First-principles data

compound, symmetry, case, theory, remark, result
GeSi2N4 (010) surface, P2_1/m, 5.9 Å thin film, HSE06@PBE, -, calculated band gap 2.9 eV
Mo2S2SeTe, P3m1, "neutral Mo vacancy (next to 3 S and 3 Se), 24-atom cell", r2SCAN+D3(BJ), -, mean outward shift of the defect site's first shell of neighbours 0.003 Å; largest shift of a host atom 0.125 Å
titanium orthosilicate (TiSiO4), Pmn2_1, -, DFT-PBE, -, calculated widest gap near the Fermi level 1.642 eV; calculated gap between filled and empty levels 1.642 eV
Ga5AlP3As3, Pm, "Te substituting for As (site 2 of 3), 1 in 6", DFT (LDA), doubtful: it includes the strain energy of another functional's geometry, substitution energy 1.2 eV
ZnCdSe2 (11-20) surface, P3m1, 4.1 Å thin film, rev-vdW-DF2, -, electron affinity 3.9 eV
3C-silicon carbide (110) surface, -, "slab thickness 6.2 Å, H-passivated", DFT (LDA), -, electron affinity 2.9 eV
ZnCr2S4, I41/amd, "Sb substituting for S, 1 in 16", DFT (LDA), -, net spin moment of the cell 22.95 μB; largest spin moment on one atom 3.252 μB
MgZnO2, R-3m, "neutral Zn vacancy, under -1.6% of biaxial strain in the (0001) plane ({111} on the underlying cubic axes), 28-atom cell, from the pure elements", MACE-MPA-0 (machine-learned potential), -, formation energy 3.6 eV
IrRu, P-6m2, "point defect Ir(Ru)^0, cell size N_atoms = 36", DFT-PBE, -, density of states within about 0.4 eV of the Fermi level 0.929 states/eV per atom
CaHgSb, P-62m, "(10-10) surface, 6.9 Å film", PBE+D3, doubtful, density of states within about 0.2 eV of the Fermi level 0.467 states/eV per atom
titanium dioxide (TiO2), Pnma, "vanadium at the Ti position, substitution level 1/8", r2SCAN+rVV10, -, net spin moment of the cell 1 μB; largest spin moment on one atom 0.926 μB
ZrTa2HfSi4, Pmm2, "point defect V(Hf)^0, 32-atom supercell, elemental reference states", DFT (LDA), -, formation energy 2.7 eV
dicalcium nitride (Ca2N), -, "(11-20)-oriented film, film thickness ~9 Å", DFT-PBE, -, density of states within about 0.2 eV of the Fermi level 0.342 states/eV per atom
NiRuGeSi, P2_1, -, r2SCAN+rVV10, -, formation energy -0.4 eV/atom
Al12AgCuAu2La4, I4mm, -, vdW-DF-cx, -, formation energy -0.6 eV/atom
NiPt2Pd (110) surface, Pmmm, 8.9 Å thin film, DFT-PBEsol, doubtful: it includes the strain energy of another functional's geometry, surface energy 1.9 J/m2